Computed values

hexagonal NiSn (space group P63/mmc) by r2SCAN => rigidity modulus 54 GPa, E-modulus 143 GPa